| compound | symmetry | case | functional | density of states within about 0.4 eV of the Fermi level [states/eV per atom] |
|---|---|---|---|---|
| rhombohedral Nb₃N₂ | R3̄c, No. 167 | V_N⁰ defect, 40-atom cell | HSE06 hybrid DFT | 0.340 |